Simulation summary

Calculations on a sheet of ordered MoTe0.5S1.5 [Cm, no. 8] (2 layers) with PBE+D3(BJ) (remark: doubtful) yield a CBM depth below vacuum of 3.56 eV. Calculations on a (11-20) slab of B2NP [R3m, no. 160] (8.7 Å film) with DFT (PBE) yield a CBM depth below vacuum of 4.60 eV. With DFT (PBE), we obtain for a sheet of Sn3S2O4 a CBM depth below vacuum of 4.63 eV. With r2SCAN+rVV10, we obtain for a sheet of H2FeO2 [P-3m1] (1 layer) (remark: doubtful) a CBM depth below vacuum of 1.30 eV. With PBE+D3, we obtain for a sheet of SiS2 [P21/c] (1 layer) a CBM depth below vacuum of 3.24 eV. As measured, Ta2O5 (phase not stated) has an electron affinity of 3.3 eV. Calculations on a (010) slab of ditantalum pentoxide [Pmmn, no. 59] (13.0 Å film) with DFT (r2SCAN) yield a CBM depth below vacuum of 4.42 eV. Calculations on a (110) slab of half-Heusler TiPtGe [F-43m, no. 216] (10.4 Å film) with DFT (PBE) yield a CBM depth below vacuum of 3.94 eV. In experiments on MgO (Fm-3m), the electron affinity is 1 eV. Calculations on a (110) slab of magnesium monoxide (9.0 Å film) with DFT (PBE) yield a CBM depth below vacuum of 2.66 eV.